DFT results

Formula, Symmetry, System, Method, Remark, Result
Sr2NiF6, "Cmce, no. 64", -, HSE, -, theoretical band gap 4.90 eV
Mg2RuH6, "Fm-3m, no. 225", -, GGA-PBEsol, -, theoretical smallest direct gap 2.978 eV
Cu3AlGa2Te6, "Cm, no. 8", "ordering with Cm symmetry, 40% of pairs unlike", HSE, doubtful: it includes the strain energy of another functional's geometry, formation energy -0.38 eV per atom
Co2IrNi, P4/mmm, -, DFT-LDA, -, magnetic moment 0.92 μB per atom
SrCaP4O8, "Cm, no. 8", -, rev-vdW-DF2, -, formation energy -2.16 eV per atom
zinc metasilicate, "Amm2, no. 38", with the lattice vectors of ZnGeO3, HSE, -, theoretical smallest direct gap 4.517 eV
elemental chlorine, "Cmce, no. 64", +1.5% strain applied along the [100] axis, HSE06+D3, doubtful: the cell may not be fully relaxed, theoretical band gap 4.37 eV
SiH8, "I-4m2, no. 119", pressurized to 1 GPa, evGW0@r²SCAN, -, theoretical smallest direct gap 11.34 eV